[r2SCAN] corundum-type V2O3 (R-3c): formation energy = -2.64 eV/atom; vs experiment: formation enthalpy = -1218.8 kJ/mol, or -2.5264 eV/atom (hexagonal, 298 K)